Computed values

With PBEsol on rescaled r2SCAN geometries, we obtain for a free-standing 0.61 nm thick (112) film of Pt2Si [I4/mmm] (3 atomic layers, 300 K, current along [1-10]) (remark: not checked against measurements) a ballistic-limit G/W of 2.31 G₀/nm, a ballistic Landauer conductance per cross-sectional area G/A of 0.294 ×10¹⁵ S/m², a (G_bal/A)/(G_bal/A)_bulk of 0.543 and a relative conductivity σ/σ_bulk (constant-τ approximation, same τ for both) of 0.295.
Calculations on the reaction Rh(EtCp)(chd)* + H* → Rh(chd)* + EtCpH* on Rh(100) (EtCpH: 1-ethylcyclopentadiene, chd: 1,3-cyclohexadiene) with r2SCAN+rVV10//rev-vdW-DF2 (remark: this method puts whole depositions too far uphill) yield a ΔEr (each adsorbed species calculated separately) of -2.25 eV.
With DD-r2SCAN, we obtain for interstitial H next to interstitial O in bixbyite In2O3 [Ia-3] (net spin 1 μB at charge +2 and 0 μB at charge +1, in a metastable form at charge +1) (remark: the pair isn't bound at some charges; such barriers missed their lab check, and real ones can be far lower) an electron capture barrier Eb (classical, CCD, initial charge state q = +2) of 0.10 eV and a Marcus barrier for electron capture in charge state +2 of 0.18 eV.
Calculations on interstitial As in wurtzite GaN [P63mc] (charge +3, no free-carrier scattering, 1e20 defects/cm³, averaged over directions) with HSE06 (partly with r2SCAN force constants) + T-matrix and Boltzmann transport (remark: the same calculation in r2SCAN missed its lab check on dopants that give free carriers; the defect's scattering is probably a little low) yield a 200 K lattice thermal conductivity of 125 W/(m·K), a 400 K lattice thermal conductivity of 66.8 W/(m·K) and a 600 K lattice thermal conductivity of 48.9 W/(m·K).
With DFT-r2SCAN, we obtain for a bismuth dopant on a hafnium site in HfB2 [P6/mmm, no. 191] a q_Bader(Bi) of 0.99 e, a local magnetic moment on Bi of 0 μ_B, a defect relaxation volume of 9.8 Å3, a shortest Bi-B interatomic distance of 2.59 Å and a shortest Bi-Hf interatomic distance of 3.14 Å.
Calculations on H_O (one H on an O site) in amorphous In-Ga-Mg oxide with In:Ga:Mg = 1:1:1 (site mean) with DD-PBE0 (remark: a learned potential made the glass; not checked against measurements) yield a min. single-hop energy barrier for hydroxyl formation from H bound to metal, charge state +1 of 1.17 eV and a lowest Em for one H jump from metal to metal, charge +1 of 1.74 eV.
With harmonic transition-state theory on r2SCAN+rVV10//rev-vdW-DF2, we obtain for the PH2* → PH* + H* step on the (001) face of Al/Cu-terminated η2-CuAl, indexed with b < c < a (remark: the same calculation in rev-vdW-DF2 missed its lab check on barriers) a log10 of the forward rate coefficient in s⁻¹ at 200 °C of 2.9, a log10 of the forward rate coefficient in s⁻¹ at 300 °C of 4.7, a log10 of the forward rate coefficient in s⁻¹ at 400 °C of 5.9 and a 300 °C reverse rate constant per site at unit coverages, log10(k/s⁻¹) of 4.1.
Calculations on SiC [F-43m] (in compression along [100], other stresses relaxed) with DFT-r2SCAN yield a lateral strain ε_lat normal to the plane containing the load axis and [010] at 24% longitudinal compressive strain of 8.4 %, a lateral strain ε_lat normal to the plane containing the load axis and [010] at 26% longitudinal compressive strain of 9.4 %, a lateral strain ε_lat normal to the plane containing the load axis and [010] at 28% longitudinal compressive strain of 10.3 % and a lateral strain ε_lat normal to the plane containing the load axis and [010] at 30% longitudinal compressive strain of 11.2 %.
Calculations on the reaction Si-Si + HCl → Si-Cl + H-Si of one molecule with one Si-Si bond in silicon-rich hydrogenated amorphous silicon nitride (SiN:H) with 13% H (modelled as Si52N56H16) (at one 2.41 Å bond picked as typical, with the attacked Si bonded to 1 H, 2 N and 1 Si, and the leaving Si to 3 N and 1 Si at angles of 107°, 110° and 111° to the bond) with PBE0-D3(BJ) on r2SCAN+rVV10 geometries (remark: the glass is a bond-switching model) yield a calculated gamma-point energy gap of the simulation cell before exposure to the molecule of 4.09 eV, a calculated Γ-point band gap of the supercell in the pre-reaction complex of 4.05 eV, a calculated Γ-point band gap of the cell at the transition state of 4.06 eV and a calculated HOMO–LUMO gap of the product cell at Γ of 4.03 eV.
With RPBE//rev-vdW-DF2, we obtain for cyclo[CH(SiI)CHCHCHCH] adsorbate on the Si-terminated (110) surface of Mo5Si3 (remark: the same calculation in rev-vdW-DF2 missed its lab check; a bond is so stretched that an adsorbate may be little more than its pieces) a formation energy (gas-phase reference states: HI, SiH4, CH4, H2) of 5.74 eV.
With HSE06 ΔSCF on r2SCAN+rVV10 geometries, we obtain for a C atom (bonded to 2 H, N and C; one of 2 alike) of intact adsorbed HNEt2 on hydroxylated monoclinic HfO2(-111), with 2.3 terminal OH and 2.3 bridging OH per nm² (coverage 0.76 per nm²) (remark: not checked against measurements) a core-level C 1s binding-energy shift (relative to C bonded to 2 H, N and C in gaseous HNEt2) of -0.50 eV.
With LAK on r2SCAN geometries, we obtain for an O atom (bonded to 1 In and 2 Ga; 2.39 Å from the defect) at interstitial H (charge +1; as a hydroxyl; nearest metals In at 2.5 Å, Ga at 2.5 Å, Ga at 2.7 Å, Ga at 3.1 Å and Ga at 3.1 Å) in In-Ga-O in the amorphous phase (In:Ga at. ratio 1:1) (remark: such values missed their lab check; a learned potential made the glass; includes a lasting rearrangement of the glass) a C_Q (e²qQ/h) of ¹⁷O of 3.32 MHz.